## ordered K0.25Na0.75I (Cmmm)
r2SCAN meta-GGA results
mean electron effective mass: 0.31 electron masses